First-principles data

With r2SCAN, we obtain for VW3 (Fm-3m) a calculated bandgap energy of 0.00 eV.
Calculations on In3AlF6 (Immm) with r2SCAN yield a calculated bandgap energy of 3.05 eV.